1. NV⁻ colour centre with one back-position Ge atom in diamond strained by (−0.4, +0.6, −0.5)%: PBE (216 sites) fine-structure parameter D 2092 MHz, A_iso(¹³C, C1) 159 MHz, anisotropic component b of the hyperfine interaction with ¹³C at C1 25.9 MHz